Simulation summary

| Crystal | Case | Functional | Remark | Reaction energy to form it from the gases CH4, H2O and H2 [eV] | Change in adsorption energy relative to the clean surface (positive = weaker binding) [eV] |
|---|---|---|---|---|---|
| CHOH adsorbed on the Ru(10-15) surface precovered with 5.9 × 10^14 C2H5/cm² | simulation cell of 1.35 nm² in the surface plane | optB88-vdW//rev-vdW-DF2 | the same calculation in rev-vdW-DF2 missed its lab check on clean surfaces; the layer rearranges into a higher form than its reference, and a lower one may exist; the layer has a lower arrangement that the search missed; the search may have missed a lower arrangement of the layer | 1.23 | 0.37 |